Relaxed structures from a DFT study of these cases:
- a 2-atom Al cluster on TiN(111), with a full layer of F in the places of the next N
- a single Al adatom on TiN(111), with a full layer of F in the places of the next N
- a 3-atom Al cluster on TiN(111), with a full layer of F in the places of the next N
- a 4-atom Al cluster on TiN(111), with a full layer of F in the places of the next N
- a 5-atom Al cluster on TiN(111), with a full layer of F in the places of the next N
- a 6-atom Al cluster on TiN(111), with a full layer of F in the places of the next N

They can include metastable forms and reference structures, such as a clean host or a free molecule. Learned potentials proposed many of the starting structures, and made any amorphous part.

A slab (AlF12N36O12Ti48), relaxed in RPBE with the first 48 atoms held:
109
Lattice="10.3475 0 0 -5.1737 8.9612 0 0 0 27.9" pbc="T T F"
O 1.725 0 2
O 6.898 0 2
O -0.862 1.494 2
O 4.311 1.494 2
O 1.725 2.987 2
O 6.898 2.987 2
O -0.862 4.481 2
O 4.311 4.481 2
O -3.449 5.974 2
O 1.725 5.974 2
O -0.862 7.468 2
O 4.311 7.468 2
Ti 3.449 0 2.95
Ti 8.623 0 2.95
Ti 0.862 1.494 2.95
Ti 6.036 1.494 2.95
Ti -1.725 2.987 2.95
Ti 3.449 2.987 2.95
Ti 0.862 4.481 2.95
Ti 6.036 4.481 2.95
Ti -1.725 5.974 2.95
Ti 3.449 5.974 2.95
Ti -4.312 7.468 2.95
Ti 0.862 7.468 2.95
N 0 0 4.17
N 5.174 0 4.17
N 2.587 1.494 4.17
N 7.761 1.494 4.17
N 0 2.987 4.17
N 5.174 2.987 4.17
N -2.587 4.481 4.17
N 2.587 4.481 4.17
N 0 5.974 4.17
N 5.174 5.974 4.17
N -2.587 7.468 4.17
N 2.587 7.468 4.17
Ti 1.725 0 5.389
Ti 6.898 0 5.389
Ti -0.862 1.494 5.389
Ti 4.311 1.494 5.389
Ti 1.725 2.987 5.389
Ti 6.898 2.987 5.389
Ti -0.862 4.481 5.389
Ti 4.311 4.481 5.389
Ti -3.449 5.974 5.389
Ti 1.725 5.974 5.389
Ti -0.862 7.468 5.389
Ti 4.311 7.468 5.389
N 3.449 0 6.667
N 8.625 0.002 6.655
N 0.861 1.491 6.657
N 6.034 1.496 6.659
N 3.45 2.989 6.658
N 8.621 2.988 6.665
N 0.86 4.484 6.66
N 6.035 4.48 6.66
N -1.719 5.975 6.659
N 3.45 5.973 6.666
N -4.311 7.469 6.658
N 0.859 7.465 6.66
Ti 5.178 0.005 7.925
Ti 2.583 1.504 7.919
Ti 7.75 1.489 7.918
Ti 0.006 2.989 7.916
Ti 5.169 2.989 7.921
Ti -2.586 4.493 7.923
Ti 2.579 4.478 7.925
Ti 0.003 5.974 7.935
Ti 5.185 5.979 7.92
Ti -2.589 7.458 7.922
Ti 2.582 7.475 7.914
Ti 5.176 8.954 7.924
N 6.907 0.001 9.098
N 1.728 2.984 9.107
N 6.894 5.975 9.11
N 4.322 1.501 9.172
N 9.478 1.474 9.173
N 6.883 2.986 9.183
N -0.86 4.493 9.178
N 4.301 4.491 9.19
N 1.713 5.972 9.192
N -0.831 7.46 9.205
N 4.317 7.477 9.165
N -3.458 8.958 9.178
Ti 3.445 0.011 10.268
Ti 8.588 0.007 10.271
Ti 6.066 1.435 10.282
Ti 0.882 1.535 10.272
Ti -1.724 2.995 10.269
Ti 3.407 2.965 10.271
Ti 0.879 4.412 10.259
Ti 6.056 4.525 10.276
Ti -1.795 5.97 10.273
Ti 3.45 5.994 10.278
Ti 6.049 7.423 10.278
Ti 0.934 7.531 10.295
F 5.172 2.986 11.531
F 5.144 8.948 11.544
F 2.584 1.482 11.612
F 7.778 1.489 11.611
F -0.013 2.987 11.613
F 2.575 4.49 11.616
F 7.763 4.473 11.612
F 5.126 5.985 11.624
F -2.583 7.478 11.604
F -0.029 8.948 11.632
F 0.01 5.958 11.676
F 2.195 7.228 12.22
Al 1.172 6.472 13.576

A slab (AlF12N36O12Ti48), relaxed in r2SCAN+rVV10 with the first 48 atoms held:
109
Lattice="10.3475 0 0 -5.1737 8.9612 0 0 0 27.9" pbc="T T F"
O 1.725 0 2
O 6.898 0 2
O -0.862 1.494 2
O 4.311 1.494 2
O 1.725 2.987 2
O 6.898 2.987 2
O -0.862 4.481 2
O 4.311 4.481 2
O -3.449 5.974 2
O 1.725 5.974 2
O -0.862 7.468 2
O 4.311 7.468 2
Ti 3.449 0 2.95
Ti 8.623 0 2.95
Ti 0.862 1.494 2.95
Ti 6.036 1.494 2.95
Ti -1.725 2.987 2.95
Ti 3.449 2.987 2.95
Ti 0.862 4.481 2.95
Ti 6.036 4.481 2.95
Ti -1.725 5.974 2.95
Ti 3.449 5.974 2.95
Ti -4.312 7.468 2.95
Ti 0.862 7.468 2.95
N 0 0 4.17
N 5.174 0 4.17
N 2.587 1.494 4.17
N 7.761 1.494 4.17
N 0 2.987 4.17
N 5.174 2.987 4.17
N -2.587 4.481 4.17
N 2.587 4.481 4.17
N 0 5.974 4.17
N 5.174 5.974 4.17
N -2.587 7.468 4.17
N 2.587 7.468 4.17
Ti 1.725 0 5.389
Ti 6.898 0 5.389
Ti -0.862 1.494 5.389
Ti 4.311 1.494 5.389
Ti 1.725 2.987 5.389
Ti 6.898 2.987 5.389
Ti -0.862 4.481 5.389
Ti 4.311 4.481 5.389
Ti -3.449 5.974 5.389
Ti 1.725 5.974 5.389
Ti -0.862 7.468 5.389
Ti 4.311 7.468 5.389
N 3.447 0 6.624
N 8.623 0.006 6.624
N 0.862 1.494 6.635
N 6.038 1.491 6.62
N 3.444 2.987 6.625
N 8.621 2.987 6.622
N 0.867 4.481 6.624
N 6.036 4.482 6.634
N -1.726 5.976 6.627
N 3.449 5.97 6.624
N -4.311 7.466 6.625
N 0.861 7.467 6.631
Ti 5.164 0.001 7.867
Ti 2.587 1.487 7.879
Ti 7.761 1.502 7.871
Ti -0.008 3 7.862
Ti 5.164 2.976 7.856
Ti -2.574 4.484 7.874
Ti 2.592 4.478 7.879
Ti -0.003 5.96 7.881
Ti 5.169 5.98 7.882
Ti -2.593 7.467 7.862
Ti 2.6 7.471 7.857
Ti 5.17 8.949 7.879
N 4.314 1.492 9.02
N -0.868 4.481 9.032
N 4.318 7.472 9.039
N 6.887 0.026 9.089
N 9.477 1.494 9.104
N 1.765 2.995 9.121
N 6.913 2.97 9.081
N 4.296 4.491 9.11
N 1.723 5.962 9.087
N 6.883 5.959 9.126
N -0.881 7.468 9.109
N -3.438 8.954 9.099
Ti 3.482 0.063 10.188
Ti 0.865 1.5 10.173
Ti 5.989 1.496 10.175
Ti 3.539 2.945 10.223
Ti -1.691 3.033 10.181
Ti 6.028 4.404 10.172
Ti 0.798 4.472 10.174
Ti -1.705 5.929 10.176
Ti 3.431 6.043 10.152
Ti 0.871 7.466 10.166
Ti 6.005 7.502 10.17
Ti 3.456 8.915 10.172
F 7.737 1.505 11.381
F 2.579 4.51 11.393
F 0.005 5.987 11.445
F -2.592 7.469 11.385
F -0.005 0.012 11.452
F 2.569 1.511 11.471
F 0.008 2.973 11.461
F 7.709 4.481 11.476
F 2.567 7.47 11.467
F 0.027 8.954 11.454
F 5.137 5.964 11.613
F 4.993 3.521 11.952
Al 4.86 4.826 13.277

A slab (AlF12N36O12Ti48), relaxed in r2SCAN+rVV10 with the first 48 atoms held:
109
Lattice="10.3475 0 0 -5.1737 8.9612 0 0 0 27.9" pbc="T T F"
O 1.725 0 2
O 6.898 0 2
O -0.862 1.494 2
O 4.311 1.494 2
O 1.725 2.987 2
O 6.898 2.987 2
O -0.862 4.481 2
O 4.311 4.481 2
O -3.449 5.974 2
O 1.725 5.974 2
O -0.862 7.468 2
O 4.311 7.468 2
Ti 3.449 0 2.95
Ti 8.623 0 2.95
Ti 0.862 1.494 2.95
Ti 6.036 1.494 2.95
Ti -1.725 2.987 2.95
Ti 3.449 2.987 2.95
Ti 0.862 4.481 2.95
Ti 6.036 4.481 2.95
Ti -1.725 5.974 2.95
Ti 3.449 5.974 2.95
Ti -4.312 7.468 2.95
Ti 0.862 7.468 2.95
N 0 0 4.17
N 5.174 0 4.17
N 2.587 1.494 4.17
N 7.761 1.494 4.17
N 0 2.987 4.17
N 5.174 2.987 4.17
N -2.587 4.481 4.17
N 2.587 4.481 4.17
N 0 5.974 4.17
N 5.174 5.974 4.17
N -2.587 7.468 4.17
N 2.587 7.468 4.17
Ti 1.725 0 5.389
Ti 6.898 0 5.389
Ti -0.862 1.494 5.389
Ti 4.311 1.494 5.389
Ti 1.725 2.987 5.389
Ti 6.898 2.987 5.389
Ti -0.862 4.481 5.389
Ti 4.311 4.481 5.389
Ti -3.449 5.974 5.389
Ti 1.725 5.974 5.389
Ti -0.862 7.468 5.389
Ti 4.311 7.468 5.389
N 3.447 -0.001 6.632
N 8.626 0.003 6.619
N 0.863 1.489 6.623
N 6.035 1.494 6.623
N 3.449 2.989 6.624
N 8.62 2.989 6.63
N 0.862 4.486 6.625
N 6.033 4.481 6.628
N -1.719 5.974 6.625
N 3.45 5.973 6.633
N 0.857 7.465 6.625
N 6.033 7.467 6.624
Ti 2.583 7.476 7.85
Ti 5.169 0.01 7.874
Ti 2.587 1.503 7.878
Ti 7.752 1.492 7.871
Ti 0.008 2.989 7.854
Ti 5.171 2.983 7.854
Ti -2.588 4.495 7.881
Ti 2.584 4.48 7.883
Ti 0.003 5.973 7.885
Ti 5.18 5.976 7.881
Ti -2.592 7.454 7.863
Ti 5.177 8.954 7.869
N 6.909 0.009 9.011
N 1.735 2.978 9.028
N 6.887 5.973 9.032
N 4.325 1.499 9.091
N 9.475 1.468 9.089
N 6.88 2.987 9.108
N -0.865 4.497 9.098
N 4.293 4.503 9.125
N 1.705 5.964 9.117
N -0.824 7.457 9.127
N 4.326 7.476 9.083
N -3.458 8.96 9.102
Ti 3.45 0.001 10.17
Ti 6.061 1.434 10.184
Ti 0.869 1.542 10.17
Ti -1.714 2.991 10.165
Ti 3.419 2.96 10.168
Ti 0.869 4.385 10.151
Ti 6.046 4.523 10.176
Ti -1.808 5.98 10.17
Ti 3.413 6.044 10.217
Ti -4.284 7.424 10.183
Ti 0.962 7.541 10.19
Ti 3.414 8.945 10.173
F 2.581 1.478 11.445
F 7.786 1.493 11.442
F 5.175 2.981 11.382
F -2.583 4.472 11.447
F 2.568 4.46 11.447
F 5.155 8.956 11.383
F -0.02 2.982 11.47
F -0.002 5.934 11.537
F 5.133 5.982 11.469
F -2.57 7.479 11.463
F -0.019 8.93 11.479
F 2.162 7.025 11.982
Al 1.042 6.268 13.257

A slab (AlF12N36O12Ti48), relaxed in RPBE with the first 48 atoms held:
109
Lattice="10.3475 0 0 -5.1737 8.9612 0 0 0 27.9" pbc="T T F"
O 1.725 0 2
O 6.898 0 2
O -0.862 1.494 2
O 4.311 1.494 2
O 1.725 2.987 2
O 6.898 2.987 2
O -0.862 4.481 2
O 4.311 4.481 2
O -3.449 5.974 2
O 1.725 5.974 2
O -0.862 7.468 2
O 4.311 7.468 2
Ti 3.449 0 2.95
Ti 8.623 0 2.95
Ti 0.862 1.494 2.95
Ti 6.036 1.494 2.95
Ti -1.725 2.987 2.95
Ti 3.449 2.987 2.95
Ti 0.862 4.481 2.95
Ti 6.036 4.481 2.95
Ti -1.725 5.974 2.95
Ti 3.449 5.974 2.95
Ti -4.312 7.468 2.95
Ti 0.862 7.468 2.95
N 0 0 4.17
N 5.174 0 4.17
N 2.587 1.494 4.17
N 7.761 1.494 4.17
N 0 2.987 4.17
N 5.174 2.987 4.17
N -2.587 4.481 4.17
N 2.587 4.481 4.17
N 0 5.974 4.17
N 5.174 5.974 4.17
N -2.587 7.468 4.17
N 2.587 7.468 4.17
Ti 1.725 0 5.389
Ti 6.898 0 5.389
Ti -0.862 1.494 5.389
Ti 4.311 1.494 5.389
Ti 1.725 2.987 5.389
Ti 6.898 2.987 5.389
Ti -0.862 4.481 5.389
Ti 4.311 4.481 5.389
Ti -3.449 5.974 5.389
Ti 1.725 5.974 5.389
Ti -0.862 7.468 5.389
Ti 4.311 7.468 5.389
N 3.45 0 6.667
N 8.624 0.001 6.656
N 0.86 1.492 6.657
N 6.033 1.494 6.661
N 3.45 2.989 6.658
N 8.621 2.987 6.665
N 0.859 4.485 6.661
N 6.035 4.479 6.658
N -1.719 5.975 6.659
N 3.449 5.974 6.664
N -4.312 7.47 6.658
N 0.859 7.466 6.659
Ti 5.18 0.002 7.929
Ti 2.581 1.504 7.919
Ti 7.751 1.488 7.918
Ti 0.006 2.987 7.918
Ti 5.169 2.991 7.922
Ti -2.588 4.492 7.921
Ti 2.578 4.475 7.919
Ti 0.004 5.976 7.937
Ti 5.187 5.977 7.915
Ti -2.592 7.459 7.92
Ti 2.579 7.476 7.918
Ti -5.171 8.956 7.924
N 1.726 2.986 9.113
N 6.894 5.974 9.11
N 1.73 8.956 9.108
N 4.32 1.5 9.177
N 9.475 1.473 9.171
N 6.884 2.985 9.18
N -0.859 4.492 9.176
N 4.304 4.49 9.178
N 1.715 5.975 9.183
N -0.825 7.463 9.204
N 4.317 7.475 9.164
N -3.462 8.96 9.172
Ti 3.436 0.006 10.264
Ti 6.069 1.435 10.283
Ti 0.875 1.533 10.269
Ti -1.725 2.993 10.266
Ti 3.408 2.98 10.27
Ti 0.884 4.432 10.265
Ti 6.054 4.522 10.272
Ti -1.785 5.977 10.269
Ti 3.451 5.986 10.267
Ti 6.051 7.426 10.276
Ti 0.939 7.519 10.331
Ti 3.408 8.96 10.279
F 5.171 2.989 11.528
F 5.145 8.947 11.542
F 5.121 0.009 11.62
F 2.581 1.491 11.601
F 7.78 1.494 11.611
F -0.015 2.985 11.603
F 2.582 4.516 11.613
F 7.76 4.475 11.602
F -0.022 5.955 11.601
F 5.124 5.992 11.614
F -2.585 7.479 11.606
F 2.058 7.349 12.526
Al 1.126 6.681 13.878

A slab (AlF12N36O12Ti48), relaxed in PBEsol with the first 48 atoms held:
109
Lattice="10.3475 0 0 -5.1737 8.9612 0 0 0 27.9" pbc="T T F"
O 1.725 0 2
O 6.898 0 2
O -0.862 1.494 2
O 4.311 1.494 2
O 1.725 2.987 2
O 6.898 2.987 2
O -0.862 4.481 2
O 4.311 4.481 2
O -3.449 5.974 2
O 1.725 5.974 2
O -0.862 7.468 2
O 4.311 7.468 2
Ti 3.449 0 2.95
Ti 8.623 0 2.95
Ti 0.862 1.494 2.95
Ti 6.036 1.494 2.95
Ti -1.725 2.987 2.95
Ti 3.449 2.987 2.95
Ti 0.862 4.481 2.95
Ti 6.036 4.481 2.95
Ti -1.725 5.974 2.95
Ti 3.449 5.974 2.95
Ti -4.312 7.468 2.95
Ti 0.862 7.468 2.95
N 0 0 4.17
N 5.174 0 4.17
N 2.587 1.494 4.17
N 7.761 1.494 4.17
N 0 2.987 4.17
N 5.174 2.987 4.17
N -2.587 4.481 4.17
N 2.587 4.481 4.17
N 0 5.974 4.17
N 5.174 5.974 4.17
N -2.587 7.468 4.17
N 2.587 7.468 4.17
Ti 1.725 0 5.389
Ti 6.898 0 5.389
Ti -0.862 1.494 5.389
Ti 4.311 1.494 5.389
Ti 1.725 2.987 5.389
Ti 6.898 2.987 5.389
Ti -0.862 4.481 5.389
Ti 4.311 4.481 5.389
Ti -3.449 5.974 5.389
Ti 1.725 5.974 5.389
Ti -0.862 7.468 5.389
Ti 4.311 7.468 5.389
N 3.449 0.003 6.614
N 8.623 0 6.611
N 0.862 1.492 6.613
N 6.035 1.496 6.613
N 3.449 2.987 6.611
N 8.621 2.984 6.614
N 0.861 4.48 6.614
N 6.038 4.481 6.613
N -1.723 5.974 6.612
N 3.452 5.974 6.615
N -4.309 7.468 6.613
N 0.862 7.467 6.613
Ti 5.174 0.004 7.848
Ti -0.003 2.984 7.847
Ti 5.171 2.992 7.846
Ti -2.58 4.481 7.848
Ti 2.586 4.479 7.845
Ti -2.579 7.468 7.846
Ti 2.588 7.469 7.845
Ti 5.172 8.955 7.848
Ti 2.584 1.501 7.851
Ti 7.755 1.486 7.851
Ti 0 5.972 7.85
Ti 5.182 5.977 7.851
N 6.904 0 9.046
N 1.728 2.987 9.042
N -3.445 5.975 9.042
N 1.725 0 9.06
N 4.312 1.496 9.053
N 9.483 1.487 9.053
N 6.897 2.987 9.06
N -0.863 4.487 9.06
N 4.31 4.479 9.053
N 1.724 5.973 9.069
N -0.86 7.461 9.059
N 4.31 7.473 9.056
Ti 3.454 -0.001 10.128
Ti 8.635 0.026 10.123
Ti 0.865 1.504 10.127
Ti 6.038 1.485 10.128
Ti -1.719 2.99 10.129
Ti 3.454 2.97 10.126
Ti 0.864 4.444 10.101
Ti 6.036 4.488 10.127
Ti -1.771 5.973 10.119
Ti 3.474 5.969 10.104
Ti 0.857 7.5 10.096
Ti 6.037 7.461 10.129
F 2.588 1.493 11.394
F 7.762 1.487 11.398
F 0.006 2.997 11.404
F 5.173 2.986 11.386
F -2.582 4.485 11.399
F 5.162 5.974 11.402
F -2.581 7.463 11.399
F 0.009 8.943 11.409
F 5.168 8.96 11.389
F 2.549 4.543 11.476
F 0.216 5.979 11.622
F 2.47 7.28 11.626
Al 1.589 6.141 13.095

A slab (Al2F12N36O12Ti48), relaxed in r2SCAN+rVV10 with the first 48 atoms held:
110
Lattice="10.3475 0 0 -5.1737 8.9612 0 0 0 27.9" pbc="T T F"
O 1.725 0 2
O 6.898 0 2
O -0.862 1.494 2
O 4.311 1.494 2
O 1.725 2.987 2
O 6.898 2.987 2
O -0.862 4.481 2
O 4.311 4.481 2
O -3.449 5.974 2
O 1.725 5.974 2
O -0.862 7.468 2
O 4.311 7.468 2
Ti 3.449 0 2.95
Ti 8.623 0 2.95
Ti 0.862 1.494 2.95
Ti 6.036 1.494 2.95
Ti -1.725 2.987 2.95
Ti 3.449 2.987 2.95
Ti 0.862 4.481 2.95
Ti 6.036 4.481 2.95
Ti -1.725 5.974 2.95
Ti 3.449 5.974 2.95
Ti -4.312 7.468 2.95
Ti 0.862 7.468 2.95
N 0 0 4.17
N 5.174 0 4.17
N 2.587 1.494 4.17
N 7.761 1.494 4.17
N 0 2.987 4.17
N 5.174 2.987 4.17
N -2.587 4.481 4.17
N 2.587 4.481 4.17
N 0 5.974 4.17
N 5.174 5.974 4.17
N -2.587 7.468 4.17
N 2.587 7.468 4.17
Ti 1.725 0 5.389
Ti 6.898 0 5.389
Ti -0.862 1.494 5.389
Ti 4.311 1.494 5.389
Ti 1.725 2.987 5.389
Ti 6.898 2.987 5.389
Ti -0.862 4.481 5.389
Ti 4.311 4.481 5.389
Ti -3.449 5.974 5.389
Ti 1.725 5.974 5.389
Ti -0.862 7.468 5.389
Ti 4.311 7.468 5.389
N 3.446 0 6.617
N 8.614 0.001 6.625
N 0.865 1.501 6.622
N 6.038 1.497 6.628
N 3.452 2.988 6.628
N 8.621 2.983 6.624
N 0.862 4.48 6.626
N 6.036 4.481 6.628
N -1.722 5.974 6.627
N 3.447 5.978 6.624
N -4.307 7.46 6.62
N 0.863 7.466 6.629
Ti 5.168 0.004 7.842
Ti -5.172 8.958 7.814
Ti 2.592 1.5 7.872
Ti 7.755 1.497 7.89
Ti -0.013 2.991 7.883
Ti 5.175 2.996 7.883
Ti 2.585 4.493 7.853
Ti 7.763 4.469 7.853
Ti 0.003 5.965 7.881
Ti 5.162 5.974 7.881
Ti -2.58 7.462 7.873
Ti 2.583 7.463 7.89
N 4.298 1.494 9.038
N 4.313 7.441 9.046
N 6.937 0.003 9.136
N -0.867 1.521 9.069
N 6.878 2.938 9.129
N 1.718 2.979 9.109
N -0.852 4.488 9.064
N 4.314 4.473 9.084
N 1.707 6.018 9.127
N 6.888 5.99 9.107
N -0.881 7.463 9.061
N -3.418 8.96 9.06
Ti 3.588 8.951 10.123
Ti 3.47 0.011 10.172
Ti 5.926 1.424 10.207
Ti 0.848 1.45 10.162
Ti 3.473 2.971 10.181
Ti -1.718 3.056 10.164
Ti 0.87 4.503 10.174
Ti 6.056 4.464 10.174
Ti 3.463 5.932 10.161
Ti -1.71 5.954 10.18
Ti -4.338 7.518 10.165
Ti 0.767 7.532 10.196
F 2.56 1.469 11.441
F -0.004 2.957 11.436
F 2.59 4.481 11.448
F 5.173 6.004 11.438
F -2.602 7.491 11.419
F 5.193 2.976 11.474
F 7.756 4.481 11.475
F 0.015 6.002 11.473
F 7.845 1.36 11.597
F 2.661 7.628 11.623
F 10.329 0.008 11.787
F 5.835 0.032 12.111
Al 7.406 0.027 12.974
Al 10.238 0.031 13.719

A slab (Al2F12N36O12Ti48), relaxed in r2SCAN+rVV10 with the first 48 atoms held:
110
Lattice="10.3475 0 0 -5.1737 8.9612 0 0 0 27.9" pbc="T T F"
O 1.725 0 2
O 6.898 0 2
O -0.862 1.494 2
O 4.311 1.494 2
O 1.725 2.987 2
O 6.898 2.987 2
O -0.862 4.481 2
O 4.311 4.481 2
O -3.449 5.974 2
O 1.725 5.974 2
O -0.862 7.468 2
O 4.311 7.468 2
Ti 3.449 0 2.95
Ti 8.623 0 2.95
Ti 0.862 1.494 2.95
Ti 6.036 1.494 2.95
Ti -1.725 2.987 2.95
Ti 3.449 2.987 2.95
Ti 0.862 4.481 2.95
Ti 6.036 4.481 2.95
Ti -1.725 5.974 2.95
Ti 3.449 5.974 2.95
Ti -4.312 7.468 2.95
Ti 0.862 7.468 2.95
N 0 0 4.17
N 5.174 0 4.17
N 2.587 1.494 4.17
N 7.761 1.494 4.17
N 0 2.987 4.17
N 5.174 2.987 4.17
N -2.587 4.481 4.17
N 2.587 4.481 4.17
N 0 5.974 4.17
N 5.174 5.974 4.17
N -2.587 7.468 4.17
N 2.587 7.468 4.17
Ti 1.725 0 5.389
Ti 6.898 0 5.389
Ti -0.862 1.494 5.389
Ti 4.311 1.494 5.389
Ti 1.725 2.987 5.389
Ti 6.898 2.987 5.389
Ti -0.862 4.481 5.389
Ti 4.311 4.481 5.389
Ti -3.449 5.974 5.389
Ti 1.725 5.974 5.389
Ti -0.862 7.468 5.389
Ti 4.311 7.468 5.389
N 3.448 0 6.63
N 8.621 0.006 6.619
N 0.863 1.496 6.631
N 6.036 1.492 6.621
N 3.444 2.99 6.628
N 8.616 2.986 6.624
N 0.871 4.481 6.625
N 6.034 4.477 6.631
N -1.724 5.974 6.622
N 3.448 5.962 6.628
N -4.312 7.47 6.62
N 0.859 7.466 6.633
Ti -0.008 3.006 7.848
Ti 2.593 7.473 7.83
Ti 5.172 0.004 7.878
Ti 10.342 0.002 7.865
Ti 2.587 1.497 7.88
Ti 7.756 1.494 7.871
Ti 5.16 2.977 7.86
Ti -2.578 4.488 7.87
Ti 2.589 4.471 7.9
Ti 0.001 5.958 7.873
Ti 5.18 5.981 7.864
Ti -2.594 7.451 7.851
N 4.32 1.495 9.016
N -0.883 4.491 9.023
N 4.326 7.486 8.99
N 6.89 0.029 9.081
N 9.454 1.469 9.104
N 1.779 2.993 9.134
N 6.9 2.988 9.104
N 4.284 4.482 9.138
N 1.745 5.953 9.119
N 6.89 5.971 9.094
N -0.858 7.465 9.114
N -3.45 8.946 9.102
Ti 3.484 0.065 10.189
Ti 0.842 1.519 10.157
Ti 5.976 1.502 10.204
Ti -1.683 3.028 10.177
Ti 0.77 4.439 10.158
Ti 6.029 4.473 10.166
Ti -1.739 5.936 10.174
Ti 3.498 6.085 10.176
Ti 0.895 7.472 10.161
Ti 6.004 7.48 10.164
Ti 3.436 8.874 10.188
Ti 3.575 2.878 10.286
F 10.339 0.002 11.442
F 7.75 1.476 11.384
F 0.017 5.979 11.438
F -2.613 7.461 11.392
F 2.488 1.433 11.454
F 0.001 2.971 11.486
F 7.719 4.461 11.467
F 2.506 4.567 11.502
F 0.044 8.916 11.471
F 4.85 5.497 11.836
F 2.553 7.365 11.772
F 4.206 3.098 12.443
Al 3.69 4.648 13.056
Al 2.35 7.142 13.74

A slab (Al2F12N36O12Ti48, net moment 0.5 μB), relaxed in r2SCAN+rVV10 with the first 48 atoms held:
110
Lattice="10.3475 0 0 -5.1737 8.9612 0 0 0 27.9" pbc="T T F"
O 1.725 0 2
O 6.898 0 2
O -0.862 1.494 2
O 4.311 1.494 2
O 1.725 2.987 2
O 6.898 2.987 2
O -0.862 4.481 2
O 4.311 4.481 2
O -3.449 5.974 2
O 1.725 5.974 2
O -0.862 7.468 2
O 4.311 7.468 2
Ti 3.449 0 2.95
Ti 8.623 0 2.95
Ti 0.862 1.494 2.95
Ti 6.036 1.494 2.95
Ti -1.725 2.987 2.95
Ti 3.449 2.987 2.95
Ti 0.862 4.481 2.95
Ti 6.036 4.481 2.95
Ti -1.725 5.974 2.95
Ti 3.449 5.974 2.95
Ti -4.312 7.468 2.95
Ti 0.862 7.468 2.95
N 0 0 4.17
N 5.174 0 4.17
N 2.587 1.494 4.17
N 7.761 1.494 4.17
N 0 2.987 4.17
N 5.174 2.987 4.17
N -2.587 4.481 4.17
N 2.587 4.481 4.17
N 0 5.974 4.17
N 5.174 5.974 4.17
N -2.587 7.468 4.17
N 2.587 7.468 4.17
Ti 1.725 0 5.389
Ti 6.898 0 5.389
Ti -0.862 1.494 5.389
Ti 4.311 1.494 5.389
Ti 1.725 2.987 5.389
Ti 6.898 2.987 5.389
Ti -0.862 4.481 5.389
Ti 4.311 4.481 5.389
Ti -3.449 5.974 5.389
Ti 1.725 5.974 5.389
Ti -0.862 7.468 5.389
Ti 4.311 7.468 5.389
N 3.455 0.002 6.626
N 0.852 1.494 6.617
N 6.035 1.49 6.627
N 3.454 2.975 6.615
N 8.618 2.983 6.626
N 0.856 4.485 6.624
N 6.043 4.472 6.615
N -1.714 5.981 6.625
N 3.45 5.979 6.622
N -4.309 7.469 6.622
N 0.87 7.475 6.624
N 3.438 8.958 6.629
Ti 10.337 0.001 7.846
Ti -2.575 4.492 7.844
Ti 2.595 4.467 7.829
Ti 2.568 1.493 7.86
Ti 7.756 1.494 7.893
Ti -0.013 2.987 7.873
Ti 5.17 2.993 7.871
Ti 0.02 6.004 7.876
Ti 5.189 5.961 7.854
Ti 2.586 7.448 7.88
Ti -2.583 7.473 7.878
Ti 0.005 8.946 7.876
N 1.713 2.968 9.047
N 4.323 4.469 9.041
N 1.721 0.006 9.063
N 4.312 1.505 9.08
N 9.479 1.486 9.08
N 6.891 2.988 9.078
N -0.868 4.476 9.083
N -3.442 5.968 9.06
N 1.705 6.026 9.123
N -0.822 7.474 9.12
N 4.31 7.471 9.083
N 1.718 8.94 9.087
Ti 0.893 4.469 10.124
Ti 3.467 5.925 10.138
Ti -1.726 5.978 10.149
Ti -4.296 7.474 10.144
Ti 3.479 0.018 10.18
Ti 8.588 0.041 10.226
Ti 0.843 1.475 10.166
Ti 8.579 2.927 10.245
Ti 3.419 3.013 10.15
Ti 6.047 4.485 10.158
Ti 6.038 1.465 10.252
Ti 0.847 7.61 10.426
F -0.046 5.814 11.335
F 2.534 1.526 11.382
F 0.066 3.031 11.38
F 5.056 3.155 11.393
F 2.575 4.484 11.409
F -2.587 4.566 11.404
F 5.188 5.984 11.38
F 2.753 7.363 11.389
F -2.594 7.476 11.404
F -5.103 8.906 11.401
Al 7.615 1.494 12.383
Al 5.249 0.372 12.629
F 0.577 7.694 12.613
F 4.085 0.671 13.76
